Relaxed structures from a DFT study of a free-standing (01-11) film of 6 cation layers cut from hexagonal (P-3m1) La2O3; indexed on a 3.9 × 3.9 × 6.1 Å cell, 2×1 cell, with 1 × (O replaced by 2 Cl) on each face per 55 Å² cell

They can include metastable forms, forms that only their symmetry keeps from distorting, and reference structures, such as a clean host or a free molecule. Many lattices were held, and may come from another functional. Learned potentials proposed many of the starting structures, and made any amorphous part.

A film (4 Cl, 24 La and 34 O atoms), relaxed in r2SCAN+rVV10:
62
Lattice="7.8549 0 0 1.9637 6.9654 0 0 0 33.4" pbc="T T F"
Cl 3.915 3.512 7.009
Cl 7.834 6.827 7.407
O 1.942 0.123 8.482
La 3.757 1.33 8.913
La 7.891 1.221 9.082
La 3.95 5.004 9.434
O 1.754 2.946 9.547
La 7.837 4.754 9.546
O 6.146 3.016 9.569
O 5.987 6.075 10.036
O 1.879 6.022 10.102
O 3.904 1.639 11.238
O 7.863 1.534 11.403
La 5.884 2.739 11.955
La 1.957 2.75 11.973
O 7.827 4.626 12.032
O 3.958 4.711 11.998
La 5.888 6.467 12.373
La 1.969 6.437 12.471
O 1.993 0.593 13.198
O 5.861 0.565 13.188
O 1.968 3.423 14.253
O 5.885 3.389 14.257
La 3.94 4.515 14.995
La 7.84 4.507 14.975
O 1.971 6.337 15.291
O 5.884 6.307 15.334
La 1.968 1.231 15.465
La 5.886 1.222 15.464
O 3.925 2.381 16.124
O 7.856 2.38 16.108
O 3.925 4.96 17.293
O 7.856 4.96 17.276
La 1.959 6.11 17.935
La 5.895 6.119 17.937
O 1.957 1.003 18.109
O 5.896 1.034 18.065
La 3.942 2.834 18.425
La 7.841 2.826 18.405
O 1.958 3.918 19.146
O 5.897 3.951 19.144
O 1.934 6.749 20.202
O 5.921 6.776 20.213
La 1.958 0.904 20.93
La 5.894 0.875 21.027
O 7.825 2.63 21.403
O 3.954 2.715 21.369
La 1.97 4.591 21.427
La 5.898 4.602 21.446
O 3.918 5.807 21.998
O 7.878 5.703 22.162
O 2.049 1.318 23.299
O 5.796 1.268 23.364
O 5.636 4.326 23.831
La 3.945 2.588 23.855
O 2.173 4.395 23.853
La 7.833 2.337 23.966
La 3.891 6.119 24.318
La 8.025 6.011 24.487
O 7.876 0.253 24.919
Cl 3.949 0.515 25.993
Cl 7.871 3.829 26.391

A film (4 Cl, 24 La and 34 O atoms), relaxed in r2SCAN+rVV10:
62
Lattice="7.8549 0 0 1.9637 6.9654 0 0 0 33.4" pbc="T T F"
Cl 3.919 3.519 6.989
Cl 7.835 6.835 7.388
O 1.945 0.129 8.459
La 3.759 1.337 8.894
La 7.894 1.228 9.061
La 3.953 5.011 9.413
O 1.757 2.952 9.526
O 6.148 3.022 9.549
La 7.839 4.76 9.525
O 5.988 6.081 10.016
O 1.883 6.029 10.08
O 3.906 1.644 11.219
O 7.866 1.539 11.381
La 5.887 2.744 11.934
La 1.959 2.755 11.952
O 7.831 4.634 12.008
O 3.96 4.714 11.982
La 1.969 6.441 12.449
La 5.892 6.472 12.355
O 1.994 0.595 13.178
O 5.865 0.572 13.166
O 1.968 3.424 14.232
O 5.891 3.39 14.237
La 3.944 4.516 14.963
La 7.842 4.507 14.963
O 1.967 6.341 15.268
O 5.893 6.303 15.31
La 1.964 1.232 15.442
La 5.896 1.223 15.444
O 3.925 2.376 16.094
O 7.862 2.382 16.096
O 3.925 4.962 17.255
O 7.86 4.961 17.267
La 1.964 6.11 17.912
La 5.894 6.118 17.912
O 5.899 1.036 18.046
O 1.96 0.998 18.098
La 3.938 2.824 18.383
La 7.845 2.835 18.408
O 1.982 3.926 19.125
O 5.875 3.948 19.11
O 1.927 6.746 20.187
O 5.934 6.756 20.193
La 1.952 0.883 20.904
La 5.91 0.872 21.012
O 7.837 2.733 21.282
O 3.935 2.6 21.396
La 1.956 4.585 21.414
La 5.903 4.588 21.401
O 3.934 5.768 21.964
O 7.851 5.713 22.173
O 1.79 1.267 23.261
O 6.035 1.33 23.348
La 3.893 2.404 23.828
O 2.2 4.204 23.787
O 5.707 4.347 23.821
La 7.88 2.612 23.901
La 3.976 6.047 24.279
La 7.684 6.137 24.488
O 3.87 0.289 24.868
Cl 7.893 0.446 25.955
Cl 7.837 4.019 26.411

A film (4 Cl, 24 La and 34 O atoms), relaxed in r2SCAN+rVV10:
62
Lattice="7.8549 0 0 1.9637 6.9654 0 0 0 33.5" pbc="T T F"
Cl 3.954 3.322 7.016
Cl 3.895 6.894 7.473
O 5.952 0.087 8.562
La 4.101 1.204 8.942
La 7.811 1.294 9.147
La 3.907 4.729 9.527
O 6.08 2.995 9.607
O 1.734 3.136 9.64
La 7.893 4.938 9.6
O 5.751 6.012 10.082
O 2.142 6.074 10.166
O 3.936 1.629 11.257
O 7.853 1.573 11.462
La 1.975 2.756 12.013
La 5.885 2.754 12.027
O 7.852 4.743 12.03
O 3.951 4.606 12.151
La 5.879 6.471 12.419
La 1.978 6.458 12.523
O 2.003 0.594 13.242
O 5.854 0.588 13.234
O 1.948 3.415 14.302
O 5.916 3.392 14.32
La 3.943 4.506 15.011
La 7.849 4.516 15.054
O 1.967 6.346 15.33
O 5.894 6.302 15.377
La 1.962 1.231 15.513
La 5.9 1.224 15.517
O 3.925 2.376 16.152
O 7.866 2.381 16.183
O 3.923 4.963 17.316
O 7.864 4.968 17.347
La 1.972 6.113 17.986
La 5.889 6.12 17.982
O 5.896 1.041 18.12
O 1.967 0.997 18.17
La 3.94 2.828 18.445
La 7.847 2.838 18.488
O 1.987 3.929 19.197
O 5.873 3.951 19.18
O 1.931 6.75 20.258
O 5.935 6.756 20.265
La 1.956 0.886 20.977
La 5.91 0.873 21.081
O 7.839 2.738 21.348
O 3.937 2.6 21.471
La 1.959 4.588 21.487
La 5.904 4.59 21.473
O 3.936 5.77 22.037
O 7.853 5.715 22.243
O 1.792 1.27 23.334
O 6.038 1.332 23.419
La 3.896 2.406 23.9
O 2.201 4.208 23.86
O 5.71 4.349 23.893
La 7.882 2.615 23.975
La 3.978 6.05 24.352
La 7.688 6.139 24.558
O 3.873 0.291 24.94
Cl 7.895 0.449 26.027
Cl 7.839 4.022 26.484
